Compound & Symmetry & System & Functional & Remark & Result \\
\hline
Ba4Pd & Pm-3m & - & PBEsol & - & lowest zone-centre optic mode frequency (negative when imaginary) 41.42 1/cm \\
Mo$_{2}$WSe$_{6}$ & P$\bar{6}$m2 & ε$_{biax}$ = +1.5% in the (0001) plane & HSE06+D3 & - & calculated minimum direct band gap 1.624 eV; hole conductivity effective mass (directional harmonic mean) 0.938 m_e; E(ε) − E(0) 6.493 meV atom⁻¹; average in-plane normal stress (+ tensile, − compressive) 3.366 GPa \\
SrMg5P4 & P-3m1 & - & MACE-MPA-0 (machine-learned potential) & - & Hill-averaged shear modulus G$_{H}$ 24.58 GPa; E$_{Hill}$ 64.97 GPa; elastic stiffness constant C$_{11}$ 102.7 GPa; elastic stiffness constant C$_{12}$ 57.79 GPa; elastic stiffness constant C$_{13}$ 32.13 GPa; elastic stiffness constant C$_{33}$ 99.64 GPa \\
SiGe & P$\bar{4}$m2 & ε$_{biax}$ = +1.5% in the (100) plane & PBEsol & - & mean atomic volume 21.9 Å3/atom \\
GaSbSe & Cm & at 2 GPa & HSE06 & - & calculated minimum direct band gap 2.139 eV \\
LaPtAlO6 & P312 & - & MACE-MPA-0 (machine-learned potential) & - & mean atomic volume 13.2 Å3/atom \\
ZnPd$_{4}$Co & P4/mmm & - & rVV10 & - & Hill-averaged Poisson ratio 0.348; longitudinal wave speed c$_{L}$ in a polycrystal 4.689 km s⁻¹; polycrystalline shear wave velocity 2.265 km s⁻¹; Debye temperature from elastic constants 309.6 K \\
C$_{10}$H$_{10}$F$_{6}$ClN$_{2}$P & C2/m & [100]–[010] shear strain: +3% & PET-OMAD-S+D3(BJ) (machine-learned potential) & - & E(ε) − E(0) -0.017 meV atom⁻¹; shear stress σ$_{s}$ 0.004 GPa \\
GaBN2 & P3m1 & +2% biaxial strain in the (0001) plane & GW (G₀W₀@r2SCAN) & - & calculated electronic band gap 4.96 eV \\
Mo$_{4}$Al$_{2}$Nb$_{3}$ & P$\bar{3}$m1 & -4.5% uniaxial deformation along [1$\bar{1}$00], cell otherwise fixed & r2SCAN & - & electronic density of states near the Fermi level (within about 0.2 eV) 0.581 states/eV per atom; E(ε) − E(0) 32.62 meV atom⁻¹; applied uniaxial stress (σ > 0 for tension) -14.97 GPa \\
Zn$_{2}$Pd$_{2}$La & I4/mmm & - & HSE06 & - & electronic density of states near the Fermi level (within about 0.2 eV) 0.397 states/eV per atom; Hill-averaged shear modulus G$_{H}$ 16.94 GPa; E$_{Hill}$ 47.82 GPa; elastic stiffness constant C$_{11}$ 110.6 GPa; elastic stiffness constant C$_{12}$ 68.63 GPa; elastic stiffness constant C$_{13}$ 85.40 GPa \\
MnGeN$_{2}$ & P6$_{3}$/mmc & - & HISS & without LO-TO splitting & highest optical phonon frequency at Γ 840 1/cm \\